First-principles data

formula; system; theory; Bader charge of Mo (ground state) [e]; Bader charge of Mo (with the core hole, counting its charge) [e]; range of the initial-state Mo 3d5/2 shifts over the like atoms (highest less lowest) [eV]
pristine Mo(110); "surface Mo atom (bonded to 10 Mo, and to O of the adsorbate; 0.1 Å above the adsorbate-free surface's top heavy atom; one of 4 alike) beside intact adsorbed Ti(OiPr)4, coverage 0.65 per nm²"; r²SCAN on r²SCAN+rVV10 geometries; 0.14; -0.28; 0.23